Computed values

[PBEsol] TiWC in Pmn2_1: compression modulus = 265 GPa
[SevenNet-l3i5 (machine-learned potential)] CdBi2PbO6 in R3: enthalpy of formation = -1.07 eV per atom
[PET-OMAD-S (machine-learned potential)] Cu4As in I4/m, -2.4% uniaxial strain along [110] (remark: without LO-TO splitting): maximum zone-center phonon frequency (no LO-TO splitting) = 202 cm-1
[r²SCAN] OsGaAl in I4mm: enthalpy of formation = -0.45 eV per atom
[r²SCAN] Ti4RhCu in Cmmm: enthalpy of formation = -0.39 eV per atom
[PBEsol] MgAg2SnS4 in P-42m: conduction-band effective mass = 0.12 m0
[r²SCAN] Zr2Pt2PbSi in R3m: density ρ = 10.77 g/cm³, average nearest-neighbour interatomic distance = 2.633 Å, unit-cell edge length a = 4.435 Å, c lattice constant = 21.95 Å, average of the 4 shortest interatomic distances from the Pb site = 2.796 Å
[HSE12s] PdAuZn in I4mm (remark: doubtful: it relaxed to a cell whose proportions differ from the given one's by over 8%): density of states N(E) averaged over approximately E_F ± 0.2 eV = 0.276 states/eV per atom, mean carrier speed at the Fermi energy = 10.20 10⁵ m/s
[PET-OMat-S (machine-learned potential)] Be3Zn3S4Te2 in P3m1: Hill-averaged shear modulus G_H = 35.90 GPa, Hill-averaged Young's modulus = 90.85 GPa, single-crystal elastic constant C11 = 114.1 GPa, single-crystal elastic constant C12 = 42.86 GPa, single-crystal elastic constant C13 = 31.65 GPa, single-crystal elastic constant C33 = 141.2 GPa
[r²SCAN] wurtzite BeSe in P6_3mc: volume = 17.3 Å3/atom
[PBEsol] PdCuIn2 in Fm-3m: density of states N(E) averaged over approximately E_F ± 0.2 eV = 0.235 states/eV per atom, mean carrier speed at the Fermi energy = 11.84 10⁵ m/s
[r²SCAN] ZrNiGe in P4/nmm: intrinsic resistivity at 300 K = 38.8 μΩ cm